Computed values

compound & symmetry & system & theory & E(ε) − E(0) [meV/atom] & mean biaxial stress (tension positive) [GPa] \\
\hline
rutile SnO2 & P42/mnm & -3% biaxial strain in the (100) plane & rigid-ion Morse (force field) & 22.87 & -10.43 \\
monoclinic CuHg2InS4 & Cm & under biaxial strain of -3.6% in the (100) plane, other dimensions fixed & vdW-DF-C09 & 24.41 & -5.006 \\